Calculated properties

- SiH3OCH(CH2N(CH3)2)(CH3) adsorbed on Ni/Si-terminated NiSi(010) (axes b < a < c): rev-vdW-DF2 (remark: this method missed its lab check) adsorption energy (negative if bound) -1.62 eV, formation energy (against CH4(g), NH3(g), H2O(g), SiH4(g) and H2(g)) 2.20 eV
- CO on the siloxane-terminated α-quartz SiO2(0001) surface, 0.70 intact molecules per nm²: rev-vdW-DF2//r2SCAN+rVV10 (remark: not checked against measurements) adsorption energy (negative if bound) -0.12 eV
- Mo(CO)6 adsorbed on amorphous HfO2 with 6.7 OH per nm², coverage 0.84 per nm², intact: RPBE-D3//r2SCAN+rVV10 (remark: not checked against measurements; one small patch, and a learned potential made the glass) adsorption energy (negative if bound) -0.73 eV
- acetylacetone (Hacac) adsorbed on the Rh(111) surface, Hacac: acetylacetone (enol): RPBE//rev-vdW-DF2 (remark: the same calculation in rev-vdW-DF2 missed its lab check) adsorption energy (negative if bound) 0.33 eV, formation energy (against CH4(g), H2O(g) and H2(g)) 6.45 eV
- Hf(NEtMe)4 adsorbed on fluorinated monoclinic ZrO2(-111), with 18.0 F per nm², 0.75 intact molecules per nm²: r2SCAN+rVV10 (remark: not checked against measurements; partly dissociated, with a bond stretched by over 18%; the surface is metastable, as it has a lower form; a bond of the surface opens) adsorption energy (negative if bound) -1.61 eV
- Ta(NMe2)5 adsorbed on bare AlN(10-10), 0.59 intact molecules per nm²: r2SCAN+rVV10 (remark: not checked against measurements; partly dissociated, with a bond stretched by over 18%; at best metastable, as a reacted form is lower in r2SCAN+rVV10) adsorption energy (negative if bound) -3.23 eV
- octafluorocyclobutane adsorbed on TiN(111), with a full layer of O in the places of the next N, and H on one O in three, 1.08 intact molecules per nm²: vdW-DF2 (remark: not checked against measurements; an idealized termination) adsorption energy (negative if bound) -0.42 eV
- AlMe2(OiPr) adsorbed on bare Mo(110), coverage 0.89 per nm², intact: rev-vdW-DF2 (remark: the same calculation in r2SCAN+rVV10 missed its lab check; counts from the monomer, though the vapour can be largely dimers; at best metastable, as a reacted form is lower in r2SCAN+rVV10) adsorption energy (negative if bound) -2.49 eV
- atomic I adsorbed on Si-terminated C54-TiSi2(111) precovered with 17.6 Ti per nm², supercell area of 1.36 nm²: RPBE//rev-vdW-DF2 (remark: the same calculation in rev-vdW-DF2 missed its lab check on clean surfaces; the program warned about an electronic state) adsorption energy (negative if bound) -3.56 eV, change in adsorption energy from the clean surface (positive if weaker) -1.59 eV
- SiH4(ads) on NbSi2(10-12) with Si termination: r2SCAN+rVV10//rev-vdW-DF2 (remark: the same calculation in rev-vdW-DF2 missed its lab check; some starts fell apart, so it may be short-lived) adsorption energy (negative if bound) -0.91 eV
- HCHO_ads on tungsten (110): rev-vdW-DF2 (remark: this method missed its lab check) adsorption energy (negative if bound) -2.47 eV, formation energy (against CH4(g), H2O(g) and H2(g)) -0.14 eV
- C2H2 on the 2×1 Si(100) surface, each dimer half OH- and half H-terminated, with the OH ends all on one side of the row, 0.85 intact molecules per nm²: ωB97M-V//r2SCAN+rVV10 (remark: not checked against measurements; at best metastable, as a reacted form is lower in r2SCAN+rVV10) adsorption energy (negative if bound) -0.35 eV
- TiCl4/wz-ZnO(10-10), hydroxylated (terminal OH: 3.0 nm⁻², bridging OH: 3.0 nm⁻², H2O: 3.0 nm⁻²), 0.75 intact molecules per nm²: RPBE-D3//r2SCAN+rVV10 (remark: not checked against measurements; partly dissociated, with a bond stretched by over 18%; a bond of the surface opens) adsorption energy (negative if bound) -1.67 eV
- enolic acetylacetone molecule adsorbed on a clean MgO(100) slab, 0.71 intact molecules per nm²: ωB97M-V//r2SCAN+rVV10 (remark: at best metastable, as a reacted form is lower in r2SCAN+rVV10) adsorption energy (negative if bound) -0.98 eV
- Co(CO)3(NO) adsorbed at the bare (110) facet of NiAl, 1.08 intact molecules per nm²: rev-vdW-DF2 (remark: the same calculation in r2SCAN+rVV10 missed its lab check) adsorption energy (negative if bound) -2.09 eV
- Ru(acac)2(CO)2 adsorbed on Ru(0001) precovered with 3.8 NH per nm², 1.59 nm² cell, acac: acetylacetonate: r2SCAN+rVV10//rev-vdW-DF2 (remark: the same calculation in rev-vdW-DF2 missed its lab check on clean surfaces) adsorption energy (negative if bound) -2.91 eV, change in adsorption energy from the clean surface (positive if weaker) 0.79 eV
- HCl adsorbed at the bare (110) facet of GaP, 0.80 intact molecules per nm²: r2SCAN+rVV10 (remark: this method missed its lab check; at best metastable, as a reacted form is lower in r2SCAN+rVV10) adsorption energy (negative if bound) -0.36 eV
- SiHCl3/TiSi(210) (Si termination, lattice parameters b < c < a): rev-vdW-DF2 (remark: this method missed its lab check; some starts fell apart, so it may be short-lived) adsorption energy (negative if bound) -1.45 eV, formation energy (against HCl(g), SiH4(g) and H2(g)) -3.87 eV
- Ti(OMe)4 adsorbed on bare Ge(100), with buckled dimers (p(2×2)), 0.78 intact molecules per nm²: ωB97M-V//r2SCAN+rVV10 (remark: the same calculation in r2SCAN+rVV10 missed its lab check; counts from the monomer, though the vapour can be largely dimers) adsorption energy (negative if bound) -1.61 eV
- SiMe3Cl adsorbed on amorphous Si3N4 with 4.3 NH2 and 4.3 NH per nm², 0.86 intact molecules per nm²: RPA@PBEsol//r2SCAN+rVV10 (remark: not checked against measurements; one small patch, and a learned potential made the glass; the surface is metastable, as it has a lower form) adsorption energy (negative if bound) -0.39 eV
- CH2CCHCCH adsorbed on Al/Co-terminated CoAl(110): optB88-vdW//rev-vdW-DF2 (remark: the same calculation in rev-vdW-DF2 missed its lab check) adsorption energy (negative if bound) -4.16 eV, formation energy (against CH4(g) and H2(g)) 5.07 eV
- SiF4(ads) on TaSi2(10-12) with Si termination: rev-vdW-DF2 (remark: this method missed its lab check) adsorption energy (negative if bound) -0.22 eV, formation energy (against HF(g), SiH4(g) and H2(g)) -5.38 eV
- H2 adsorbate on Ir(111) with an existing adlayer of 1.2 C5H4Me per nm², supercell area of 1.61 nm²: RPBE//rev-vdW-DF2 (remark: the same calculation in rev-vdW-DF2 missed its lab check on clean surfaces) adsorption energy (negative if bound) 0.02 eV
- AlCl3/bixbyite-Y2O3(111) (clean surface), 0.52 intact molecules per nm²: RPA@PBEsol//r2SCAN+rVV10 (remark: not checked against measurements; counts from the monomer, though the vapour can be largely dimers; at best metastable, as a reacted form is lower in r2SCAN+rVV10) adsorption energy (negative if bound) -3.87 eV